Simulation summary

compound; case; functional; remark; result
pristine iridium (111) substrate; "surface Ir atom (bonded to 9 Ir, and to Mg of the adsorbate; level with the adsorbate-free surface's top heavy atom; one of 3 alike) beside reacted MgCp2 (split into C5H5Mg (on Ir) and C5H5 (on Ir)), coverage 0.98 × 10¹⁴ cm⁻²"; r2SCAN ΔSCF on r2SCAN+rVV10 geometries; "its lab check passed, but had no case like this; other products may be lower"; "core-level Ir 4f7/2 binding energy (from the Fermi level, calibrated to one measured line) 60.30 eV; core-level Ir 4f7/2 binding-energy shift (relative to the substrate's own line) -0.51 eV; initial-state part of the Ir 4f7/2 shift (relative to the substrate's own line) -0.54 eV; final-state (screening) part of the Ir 4f7/2 shift (relative to the substrate's own line) 0.03 eV"
surface-hydroxylated (0001) α-Al2O3 (areal density of bridging OH = 15.3 nm⁻²); "Ir atom (in a molecule with no bond to the surface; bonded to 6 O) of intact adsorbed Ir(acac)3, coverage 0.73 × 10¹⁴ cm⁻²"; PBEsol ΔSCF on r2SCAN+rVV10 geometries; "its lab check passed, but had no case like this; its calibration, in a metal, may not carry over; less sure for a transition metal in a compound"; core-level Ir 4f7/2 binding energy (from the vacuum level of the adsorbate-free surface, calibrated to one measured line) 66.61 eV
SiO2(101) (α-cristobalite, single SiOH: 4.9 nm⁻²); "Ir atom (in a molecule with no bond to the surface; bonded to 9 C) of intact adsorbed (1,5-cyclooctadiene)(ethylcyclopentadienyl)iridium, coverage 0.61 × 10¹⁴ cm⁻²"; PBEsol ΔSCF on r2SCAN+rVV10 geometries; "its lab check passed, but had no case like this; its calibration, in a metal, may not carry over; less sure for a transition metal in a compound"; core-level Ir 4f7/2 binding energy (from the vacuum level of the adsorbate-free surface, calibrated to one measured line) 66.67 eV